Calculated properties

crystal  space group  method  remark  lattice parameter a [Å]  c-axis lattice parameter [Å]  density [g/cm^3]  ⟨dNN⟩ [Å]  minimum interatomic distance [Å]
MoFePtNi  I-4m2  r2SCAN meta-GGA  doubtful  3.675  7.842  12.72  2.599  2.599